Compound  Space group  Case  Method  Remark  Result  observed
HfO2  P42/nmc  (100) surface, 7.1 Å film  HSE06@PBE  -  electron affinity (EA) 1.48 eV  HfO2 (phase not stated): electron affinity = 2.5 eV
Ga₂In₃P₃As₂  No. 8  neutral gallium vacancy (V_{Ga}) (next to 3 As and 1 P), simulation box of 30 atoms  DFT (LDA)  doubtful  total spin moment m_s of the cell 0.265 μB; largest on-site spin moment 0.080 μB  -
Hg₃SeTe₂  No. 119  (100) slab, 6.8 Å thick  DFT-r2SCAN  -  mean distance to the closest neighbouring atom 2.727 Å; slab thickness between the outermost nuclei 5.088 Å; shortest interatomic contact 2.637 Å  -
Hf2ZrS6  C2/m  sheet, 1 layer  vdW-DF-cx  -  computed E_g 1.12 eV  -
willemite-II Si₃N₄  No. 220  neutral nitrogen vacancy (V_{N}), simulation box of 28 atoms  DFT-r2SCAN  -  total spin moment m_s of the cell 1 μB; largest on-site spin moment 0.103 μB  -
NbWO₄  No. 113  -  DFT-PBE  -  density of states within about 0.4 eV of the Fermi energy 0.386 states/eV per atom  -
alpha-MoSi₂  No. 139  (001) slab, 3.9 Å thick  DFT-PBEsol  -  mean distance to the closest neighbouring atom 2.479 Å; slab thickness between the outermost nuclei 2.436 Å; shortest interatomic contact 2.436 Å  -
B2 RuTi  -  (110) slab, 8.7 Å thick  DFT-PBE  -  surface energy per unit area 2.54 J/m²  -